Calculated properties

Task: estimate the r2SCAN+rVV10 result for a surface Ru atom (bonded to 6 Al and 4 Ru, and to Cl of the adsorbate; level with the adsorbate-free surface's top heavy atom; one of 4 alike) beside intact adsorbed TiCl4 on pristine RuAl(110) (coverage = 1.00/nm2) (remark: partly dissociated, with a bond stretched by over 18%; at best metastable, as a reacted form is lower).
Answer: Ru-Al bond length (min) 2.57 Å, Ru-Al bond length (max) 2.60 Å, shortest Ru–Ru bond length 2.97 Å, maximum bond distance r_max(Ru–Ru) 2.99 Å and r(Ru_surf–Cl_ads) 2.74 Å

Q: What does r2SCAN+rVV10 give for the reaction [O]* + MoCl5 → Cl* + [O]MoCl4 at a full inhibitor layer of butanoic acid (bound by nPrCOOH → C4H7O* + O* + ½ H2; 3.9 per nm²) on clean (110) facet of Mo (1.54 nm² surface unit cell) (remark: not checked against measurements; the adsorbed precursor is ionized, so this holds only at about one per cell)?
A: The reaction barrier from the adsorbed state is 0.61 eV.

Task: estimate the HSE06 (relaxed in HSE06) result for an O vacancy occupied by two H in amorphous In-Ga oxide with In:Ga = 2:1 (remark: a learned potential made the glass; not checked against measurements; only 4 of 8 sites gave a value).
Answer: reaction energy per H for filling the vacancy with H from H₂(g), standard deviation over sites (q = 0 empty, q = 0 filled, E_F at CBM) 0.20 eV

Q: What does TASK on r2SCAN geometries give for InAs (F-43m) with Cd replacing 1.56% of the In atoms (2.8×10²⁰ cm⁻³) (periodic dopant array, charge state q = 0, cell fixed to the undoped r2SCAN+rVV10 lattice, no SOC) (remark: not checked against measurements)?
A: The Fermi level position below the VBM in a rigid-band model of the undoped host with the same number of holes is 0.119 eV and the D(E_F) for rigid bands of the pure host at matched hole density is 3.6e+21 per eV per cm³.